First-principles data

1. beta-Si3N4 (space group P63/m), Mn on Si's site, charge 0, spin 3/2, about Cs symmetry: PBEsol on HSE06 geometries total spin population on the Mn atoms 2.49 electrons, total spin population on the N atoms 0.38 electrons, total spin population on the Si atoms 0.13 electrons
2. dried non-crystalline SiO2 with strained, surface-exposed Si and free OH at an areal density of 1.4 nm⁻², surface O atom (bonded to H and Si; donating an H bond to O; 1.9 Å below the adsorbate-free surface's top heavy atom) beside reacted iPrOH (split into C3H7O (on Si) and H (on O)), coverage 0.69 per nm²: PBEsol ΔSCF on r2SCAN+rVV10 geometries (remark: its lab check passed, but had no case like this; one small patch, and a learned potential made the glass; the surface is metastable, as it has a lower form; other products may be lower) E_B(O 1s) (adsorbate-free surface E_vac = 0, calibrated to one experimental line) 537.78 eV, O 1s BE shift from the substrate signal -0.39 eV
3. MeSH adsorbed on bare W(110), coverage 0.88 per nm², reacted: split into CH3S (on W) and H (on W), 1 S-H bond opened: rev-vdW-DF2 (remark: the same calculation in r2SCAN+rVV10 missed its lab check; other products may be lower) reaction energy for chemisorption from the gas, with reaction at the surface (negative = exothermic) -3.20 eV
4. Si2N2O (space group Cmc21, No. 36), C–vacancy complex (CN–VO), charge 0, spin 1/2, about C1 symmetry, nucleus: Si with 2 N at 1.76 to 1.77 Å and 1 C at 1.84 Å, 1.84 Å from the atom with the most spin: DD-PBE0 on HSE06 geometries (remark: the isotropic part lacks core polarization) isotropic hyperfine interaction with the ²⁹Si nucleus 41.7 MHz, b(²⁹Si) (A∥ = a + 2b) 0.88 MHz